Simulation summary

Crystal; Symmetry; Method; Result
Co1 Rh1 Si1; #63; r2SCAN meta-GGA; "largest local moment 1.54 μ_B; saturation magnetisation μ_0M_s 0.00 T; unsigned degree of spin polarisation at EF 0.00 %; energy by which FM order is favored over the best competing order -68 meV per magnetic atom"
Cu1 O17 Pb6 Ti5; #99; r²SCAN+rVV10; "largest local moment 0.65 μ_B; saturation magnetisation μ_0M_s 0.00 T; energy by which FM order is favored over the best competing order -5 meV per magnetic atom"
Co1 La1 O5 Sr2; #51; r²SCAN+U; "largest local moment 2.90 μ_B; saturation magnetisation μ_0M_s 0.00 T; energy by which FM order is favored over the best competing order -21 meV per magnetic atom"
Gd2 Mg2 O5; #164; r2SCAN meta-GGA; "largest local moment 6.81 μ_B; saturation magnetisation μ_0M_s 0.00 T; energy by which FM order is favored over the best competing order -4.5 meV per magnetic atom"